According to r2SCAN meta-GGA, an O atom (bonded to 2 In, 1 Ga and 1 Zn; 3.99 Å from the defect) at an O vacancy holding one H (charge +1; as H on metal; the missing O was bonded to 2 Ga and 1 Zn; nearest metals Zn at 2.2 Å, Ga at 2.2 Å, Ga at 2.4 Å, Zn at 2.8 Å and Ga at 3.2 Å) in InGaZnO4 (amorphous) (remark: not checked against measurements; a learned potential made the glass; without the cell's charged background, about 0.2 eV higher per unit of positive charge; with the core hole its sign may differ) has an O 1s XPS binding energy shift (initial-state approximation) referenced to the mean of all O sites in the defect-free film of 0.13 eV and an initial-state O 1s core-level shift (CLS) from the same atom's binding energy in the pristine structure of 0.08 eV.